{"compound": "α-lithium nitride", "system": "-2.4% biaxial strain in the (0001) plane", "method": "TASK", "electron band mass [m_e]": 0.35}
{"compound": "Ga₂CS", "space_group": "P4̄m2", "method": "rVV10", "electron band mass [m_e]": 0.28}
{"compound": "W₃Si₄", "space_group": "I4/mmm", "method": "AM05", "electronic DOS in a window of about ±0.2 eV centered on the Fermi energy [states/eV per atom]": 0.166}
{"compound": "Al₈As₇Sb", "space_group": "I4̄2m", "method": "revM11", "computed bandgap [eV]": 6.10}
{"compound": "C2H8MgN2O4S2", "space_group": "P21/c", "system": "at 4 GPa", "method": "rVV10", "reciprocal of the direction-averaged inverse hole effective mass [m_e]": 2.942}
{"compound": "In₅AlP₅Sb", "space_group": "Pmm2", "system": "+1% uniaxial strain along [100]", "method": "GFN1-xTB (tight binding)", "volume per atom [A^3/atom]": 26.5}
{"compound": "InGaSTe", "space_group": "Ima2", "method": "DFT-LDA", "reciprocal of the direction-averaged inverse hole effective mass [m_e]": 0.230}
{"compound": "TiW₆Al", "space_group": "R3̄m", "method": "DFT (PBEsol)", "single-crystal elastic constant C33 [GPa]": 426.4, "single-crystal elastic constant C44 [GPa]": 82.06, "polycrystalline Poisson's ratio ν (Hill average)": 0.341, "polycrystalline longitudinal elastic wave velocity vl [km s⁻¹]": 4.937, "transverse acoustic velocity vT in polycrystalline form [km s⁻¹]": 2.428, "Debye temperature from elastic constants [K]": 325.9}
{"compound": "Mo4V5CrCo2", "space_group": "C2/m", "method": "mBEEF", "electronic DOS in a window of about ±0.4 eV centered on the Fermi energy [states/eV per atom]": 1.241}
{"compound": "Sr₃Ru₂S₇", "space_group": "I4/mmm", "method": "r2SCAN meta-GGA", "formation energy per atom [eV per atom]": -1.17}
{"compound": "SrIrAlO6", "space_group": "P-31c", "method": "DFT (PBEsol)", "formation energy per atom [eV per atom]": -1.84}
{"compound": "wurtzite-stannite Ag₂HgGeS₄", "method": "mBEEF", "median photon energy of the optical transitions [eV]": 5.156}
{"compound": "Ta₃WSi₂C₆", "space_group": "P3m1", "method": "DFT-LDA", "electronic DOS in a window of about ±0.4 eV centered on the Fermi energy [states/eV per atom]": 0.397}
{"compound": "GeSb₂Te₄ (GST124)", "space_group": "R3m", "system": "+0.75% shear strain between [1-100] and [0001]", "method": "r²SCAN+rVV10", "average nearest-neighbor distance ⟨dNN⟩ [angstrom]": 2.966, "shortest Ge–neighbor distance in the first coordination shell [angstrom]": 2.816, "longest Ge bond length in the first coordination shell [angstrom]": 2.816}
{"compound": "PbSnZn₂Se₄", "space_group": "R3m", "method": "mBEEF", "remark": "doubtful: it includes the strain energy of another functional's geometry", "formation energy per atom [eV per atom]": -0.33}
{"compound": "W3Ir", "space_group": "Pm-3n", "method": "DFT (PBEsol)", "volume per atom [A^3/atom]": 15.4}